Calculated properties

Crystal & Symmetry & Functional & Result \\
\hline
Zr4GaC2 & Cmcm & r²SCAN & formation energy per atom -0.82 eV/atom \\
(010) Cd$_{2}$HgGd surface & Cmcm & r²SCAN & specific surface energy 0.73 J/m² \\